* P substituting for Ir at the Σ5 (310)[001] symmetric tilt grain boundary in IrAl with the CsCl structure, 1 solute atom per 0.85 nm²: RPBE (remark: not checked against measurements; the solute relaxes over 1 Å off that site) min E_seg vs. substitutional solute in bulk IrAl (E_seg < 0: segregation favored) -1.91 eV